Simulation summary

Within DFT-r2SCAN, BCCo2In2Rh4 [#139] is found to have a formation energy of -0.2 eV atom⁻¹. CrPt2Cu [P4/mmm] was studied in SevenNet-l3i5 (machine-learned potential), where its formation energy equals -0.3 eV atom⁻¹. Within DFT (LDA), Ga2In [#139] (remark: doubtful: it includes the strain energy of another functional's geometry) is found to have a formation energy of 0.1 eV atom⁻¹. Co2Si2Zr [#139] was studied in DFT-HSE06, where its formation energy equals -0.7 eV atom⁻¹.